Computed values

monoclinic In4Ge(PF6)4Cl2 (#5) was studied in HSE, where its calculated band gap equals 5.16 eV.